Calculated properties

crystal & symmetry & system & functional & remark & average electron effective mass [m0] & measured \\
\hline
Ta$_{2}$O$_{5}$ & C2/m, monoclinic & - & GGA-PBEsol & doubtful & 0.40 & - \\
Ti$_{2}$Si$_{3}$C$_{5}$ & R3m, rhombohedral & (0001)-plane biaxial strain: +2.4%, cell clamped out of plane & r²SCAN & doubtful & 0.78 & - \\
CdBe$_{3}$Te$_{4}$ & Cm, monoclinic & - & DFT-LDA & - & 0.43 & - \\
Li$_{2}$BiNbO$_{6}$ & R3, rhombohedral & - & WC & - & 0.73 & - \\
NaBBr4 & Cmcm & - & PBE+D3(BJ) & doubtful: it relaxed to a cell whose proportions differ from the given one's by over 8% & 0.38 & - \\
LuGa3O6 & Cm & +2.4% biaxial strain in the (010) plane & PBE+D3(BJ) & - & 0.25 & - \\
MgZnO$_{2}$ & P$\bar{4}$m2, tetragonal & (110) biaxial strain, ε = -1.6% & GGA-PBE & - & 0.27 & - \\
AuScO$_{2}$ & P6$_{3}$/mmc, hexagonal & (0001)-plane biaxial strain: +3%, cell clamped out of plane & revPBE & - & 0.61 & - \\
Cs$_{3}$FBr$_{2}$ & P$\bar{6}$m2, hexagonal & - & r²SCAN & - & 0.43 & - \\
Y$_{2}$ScInN$_{4}$ & R3m, rhombohedral & - & GGA-PBEsol & - & 0.36 & - \\
AgAlS2 & P3m1 & -1% uniaxial strain along [1-100] & GGA-PBEsol & doubtful & 0.37 & - \\
InGaZnO$_{4}$ & R3m, rhombohedral & uniaxial strain ε = -2% along [11$\bar{2}$0] & GGA-PBEsol & - & 0.19 & unstrained InGaZnO4 (amorphous): electron mass = 0.34 m_e \\
rhombohedral perovskite CsGeBr$_{3}$ & - & - & GGA-PBE & - & 0.25 & - \\
La$_{2}$ScAlO$_{6}$ & R$\bar{3}$, rhombohedral & (0001) biaxial strain, ε = -1.6% & BLYP & doubtful & 2.05 & - \\
CdZnIn$_{4}$O$_{8}$ & F$\bar{4}$3m, cubic & - & GGA-PBE & - & 0.18 & - \\
SnGeSi14 & P-42m & - & r²SCAN & - & 0.27 & - \\